At the hybrid DFT (HSE06) level, CdZnSi2P4 [I-4] shows a formation energy of -0.32 eV/atom.
At the r2SCANh level, Cu18Sc17SbO36 [P-3m1] shows a formation energy of -2.53 eV/atom.
According to DFT (r2SCAN), TiNbPSe [R3m] (treated as non-magnetic) has a formation energy of -0.98 eV/atom.
At the B3LYP level, GaSn$_{15}$O$_{32}$ [Fmmm] shows a formation energy of -1.61 eV/atom.
At the DFT (r2SCAN) level, Hf$_5$Se$_4$ [I4/m] shows a formation energy of -1.06 eV/atom.
According to r2SCAN+rVV10, Sb2Se2S [Pnma] has a formation energy of -0.30 eV/atom.
According to DFT (r2SCAN), HfV3C [Pnma] has a formation energy of -0.34 eV/atom.
At the r2SCAN+rVV10 level, Ba$_2$MgAl$_7$ [C222] shows a formation energy of -0.27 eV/atom.
At the DFT (r2SCAN) level, ZrRuTe [F$\bar{4}$3m] shows a formation energy of -0.83 eV/atom.
According to DFT (r2SCAN), PaCr$_2$B$_6$ [Immm] has a formation energy of -0.61 eV/atom.
At the DFT (r2SCAN) level, CuBeGaSe3 [C2221] shows a formation energy of -0.67 eV/atom.
At the DFT (r2SCAN) level, hexagonal pentatitanium trisilicide (treated as non-magnetic) shows a formation energy of -0.80 eV/atom. When Ti5Si3 (P63/mcm) is measured, the formation enthalpy is -580 kJ/mol (298 K).
At the DFT (r2SCAN) level, B2 MnZn [Pm$\bar{3}$m] shows a formation energy of -0.11 eV/atom.
At the DFT (r2SCAN) level, Sc$_3$VO$_6$ [R$\bar{3}$] shows a formation energy of -3.56 eV/atom.
At the hybrid DFT (HSE06) level, Ca$_3$SnV$_4$(PO$_4$)$_8$ [Cm] shows a formation energy of -2.54 eV/atom.
According to DFT (r2SCAN), iridium diboride [Pmmn] has a formation energy of -0.12 eV/atom.
At the HSEsol level, Sr$_8$Pa$_3$IrF$_{44}$ [P1] shows a formation energy of -3.16 eV/atom.
At the r2SCAN+U level, NdCrO4 [I41/amd] shows a formation energy of -2.75 eV/atom.
According to r2SCAN+rVV10, CoSb2-type iridium pernitride has a formation energy of 0.22 eV/atom.
According to r2SCAN+rVV10, Gd2Os [Pnma] has a formation energy of -0.12 eV/atom.
According to r2SCAN+rVV10, Mg$_2$Ag$_6$Ga [P$\bar{6}$2m] has a formation energy of -0.07 eV/atom.
At the DFT (r2SCAN) level, aragonite calcium carbonate [Pnma] shows a formation energy of -2.43 eV/atom. In the lab, it shows a formation enthalpy of -1207.1 kJ/mol (aragonite).
At the r2SCAN+rVV10 level, Y$_4$Al$_2$O [I4/mmm] shows a formation energy of -1.14 eV/atom.
According to r2SCAN+rVV10, antiperovskite Sr$_3$SnO has a formation energy of -1.74 eV/atom.
At the DFT (r2SCAN) level, Ca$_{12}$RuV$_7$O$_{32}$ [P1] shows a formation energy of -2.95 eV/atom.
At the DFT (r2SCAN) level, Nb$_3$W$_2$Mo$_4$ [P$\bar{3}$m1] shows a formation energy of -0.10 eV/atom.
According to DFT (r2SCAN), Sr$_{11}$Mg$_2$Si$_{10}$ [C2/m] has a formation energy of -0.51 eV/atom.
At the DFT (r2SCAN) level, Cs$_2$AgF$_4$ [Cmce] shows a formation energy of -2.32 eV/atom.
At the r2SCAN+U level, In11TiW12O48 [Cmmm] shows a formation energy of -2.12 eV/atom.
At the DFT (r2SCAN) level, LiBiTe$_2$ [R$\bar{3}$m] shows a formation energy of -0.60 eV/atom.
According to DFT (r2SCAN), Mn3Al [Fm-3m] has a formation energy of -0.16 eV/atom.
According to hybrid DFT (HSE06), Zn2In2O5 [R3m] has a formation energy of -1.51 eV/atom.